Computed values

r2SCAN meta-GGA run on Mn8Ge2B3 (Pmmn) finished: electrons per atom (filled shells, B 2p) = 2.8, band centre from the Fermi level (filled shells, B 2p) = -4.46 eV
r2SCAN meta-GGA run on Rb2Ge4O7 (P-3m1) finished: electrons per atom (filled shells, Rb 4p) = 6.0, band centre from the valence band top (filled shells, Rb 4p) = -9.76 eV, electrons per atom (filled shells, Ge 4s) = 1.0, band centre from the valence band top (filled shells, Ge 4s) = -5.52 eV, electrons per atom (filled shells, Ge 4p) = 1.2, band centre from the valence band top (filled shells, Ge 4p) = -3.81 eV
r2SCAN meta-GGA run on Pd7InS2 (I4/mmm) finished: electrons per atom (filled shells, Pd 4d) = 9.3, band centre from the Fermi level (filled shells, Pd 4d) = -2.95 eV, electrons per atom (filled shells, In 5s) = 1.1, band centre from the Fermi level (filled shells, In 5s) = -6.24 eV, electrons per atom (filled shells, In 5p) = 1.9, band centre from the Fermi level (filled shells, In 5p) = -3.85 eV
r2SCAN+rVV10 run on Cs6Au3ClF2 (C2/m) finished: electrons per atom (filled shells, Cs 5p) = 6.0, band centre from the valence band top (filled shells, Cs 5p) = -8.64 eV, electrons per atom (filled shells, Au 5d) = 9.9, band centre from the valence band top (filled shells, Au 5d) = -2.20 eV, electrons per atom (filled shells, Cl 3p) = 5.8, band centre from the valence band top (filled shells, Cl 3p) = -3.12 eV
r2SCAN+rVV10 run on C4N4S3 (Pbcn) finished: electrons per atom (filled shells, C 2p) = 2.6, band centre from the valence band top (filled shells, C 2p) = -5.18 eV, electrons per atom (filled shells, N 2p) = 3.6, band centre from the valence band top (filled shells, N 2p) = -3.34 eV, electrons per atom (filled shells, S 3p) = 3.2, band centre from the valence band top (filled shells, S 3p) = -4.04 eV
r2SCAN meta-GGA run on RbLiAmO3 (Cmcm) finished: electrons per atom (filled shells, Rb 4p) = 5.9, band centre from the Fermi level (filled shells, Rb 4p) = -11.38 eV, electrons per atom (filled shells, Am 6d) = 1.4, band centre from the Fermi level (filled shells, Am 6d) = -4.08 eV, electrons per atom (filled shells, Am 5f) = 6.0, band centre from the Fermi level (filled shells, Am 5f) = -1.55 eV
r2SCAN meta-GGA run on Mn2Ni (Pnma) finished: electrons per atom (filled shells, Mn 3d) = 5.6, band centre from the Fermi level (filled shells, Mn 3d) = -3.17 eV, electrons per atom (filled shells, Ni 3d) = 8.9, band centre from the Fermi level (filled shells, Ni 3d) = -2.12 eV
r2SCAN meta-GGA run on ordered Cs0.5Li0.5NH2SO3 (P-1) finished: electrons per atom (filled shells, S 3p) = 1.3, band centre from the valence band top (filled shells, S 3p) = -6.21 eV, electrons per atom (filled shells, O 2p) = 4.9, band centre from the valence band top (filled shells, O 2p) = -2.64 eV
r2SCAN meta-GGA run on Ca3Au (P21/m) finished: electrons per atom (filled shells, Au 5d) = 9.9, band centre from the Fermi level (filled shells, Au 5d) = -4.92 eV
r2SCAN meta-GGA run on Hf2Fe3Pt (P63/mmc) finished: electrons per atom (filled shells, Hf 5d) = 3.2, band centre from the Fermi level (filled shells, Hf 5d) = -2.47 eV, electrons per atom (filled shells, Fe 3d) = 6.7, band centre from the Fermi level (filled shells, Fe 3d) = -2.62 eV, electrons per atom (filled shells, Pt 5d) = 8.8, band centre from the Fermi level (filled shells, Pt 5d) = -4.50 eV
r2SCAN meta-GGA run on CaLaCu (Cmcm) finished: electrons per atom (filled shells, La 5d) = 2.6, band centre from the Fermi level (filled shells, La 5d) = -1.53 eV, electrons per atom (filled shells, La 4f) = 0.1, band centre from the Fermi level (filled shells, La 4f) = -1.49 eV, electrons per atom (filled shells, Cu 3d) = 9.7, band centre from the Fermi level (filled shells, Cu 3d) = -3.28 eV
r2SCAN meta-GGA run on Mg3RhAg2In3 (P-62m) finished: electrons per atom (filled shells, Rh 4d) = 8.6, band centre from the Fermi level (filled shells, Rh 4d) = -2.28 eV, electrons per atom (filled shells, Ag 4d) = 9.8, band centre from the Fermi level (filled shells, Ag 4d) = -5.44 eV, electrons per atom (filled shells, In 5s) = 1.4, band centre from the Fermi level (filled shells, In 5s) = -5.89 eV
r2SCAN meta-GGA run on RbPdH (Cmcm) finished: electrons per atom (filled shells, Rb 4p) = 6.0, band centre from the valence band top (filled shells, Rb 4p) = -11.50 eV, electrons per atom (filled shells, Pd 4d) = 9.6, band centre from the valence band top (filled shells, Pd 4d) = -1.18 eV, electrons per atom (filled shells, H 1s) = 1.2, band centre from the valence band top (filled shells, H 1s) = -4.28 eV
r2SCAN+rVV10 run on C4H5BrN2S (Pca21) finished: electrons per atom (filled shells, S 3p) = 4.3, band centre from the valence band top (filled shells, S 3p) = -1.27 eV, electrons per atom (filled shells, Br 4p) = 5.7, band centre from the valence band top (filled shells, Br 4p) = -0.67 eV
r2SCAN meta-GGA run on Ca4AgAu5 (P4/mmm) finished: electrons per atom (filled shells, Ag 4d) = 9.9, band centre from the Fermi level (filled shells, Ag 4d) = -4.68 eV, electrons per atom (filled shells, Au 5d) = 9.8, band centre from the Fermi level (filled shells, Au 5d) = -4.58 eV
r2SCAN meta-GGA run on LiAg3F4 (Pmn21) finished: electrons per atom (filled shells, Ag 4d) = 9.9, band centre from the valence band top (filled shells, Ag 4d) = -1.38 eV, electrons per atom (filled shells, F 2p) = 5.7, band centre from the valence band top (filled shells, F 2p) = -3.64 eV